Simulation summary

We ran DFT-r2SCAN on Na3PdRh3O8 in R-3m and found that its m_e* in the ab plane is 1.5 mₑ and its electron m* (∥ c) is 1.9 mₑ.
We ran r2SCAN+rVV10 on CaHI2 in C2/m and found that its effective mass of electrons at an angle of 2° to the crystallographic c axis is 0.65 mₑ, its electron effective mass along b is 0.79 mₑ and its electron effective mass at 2° from the normal to the bc plane is 9.7 mₑ.